At the DFT (r2SCAN) level, the (100) surface of Ga3Mn (space group P4_2/mnm) shows a work function of 4.17 eV.
At the r2SCANh level, HfRu2Si (space group Fm-3m) shows a calculated band gap of 0.82 eV.
At the DFT (r2SCAN) level, GaMo2B2 (space group Pmmn) shows an energy of formation of -0.39 eV per atom.
According to r2SCAN+rVV10, GaClF2 (space group C2/m) has a calculated least direct gap of 4.51 eV and a calculated band gap with spin-orbit coupling of 4.50 eV.
At the r2SCAN+rVV10 level, SnTaS2 (space group R-3m) shows a bulk modulus of 61 GPa.
According to r2SCAN+U, Ge7V3O20 (space group Cmmm) has a shear modulus of 145 GPa and a Young's modulus of 365 GPa.
According to r2SCAN+rVV10, Te2S3O13 (space group C2) has a net moment of 0.00 μB per atom.
At the DFT (r2SCAN) level, PtSi2 (space group Pnnm) shows a shear modulus of 79 GPa and a Young's modulus of 203 GPa.
At the DFT (r2SCAN) level, the (001) surface of Ni8La3P8 (space group P4/mmm) (remark: on (001), next to P) shows an energy of H2S's fragments side by side in r2SCAN of -0.76 eV.
According to DFT (r2SCAN), La2Mo3S12 (space group P-421m) has a calculated band gap of 1.22 eV.
According to DFT (r2SCAN), GaTc3Tb2 (space group R-3m) has a bulk modulus of 152 GPa.
According to DFT (r2SCAN), Be2Si2SbAs3 (space group C2) has a volume of 20.3 Å³ per atom.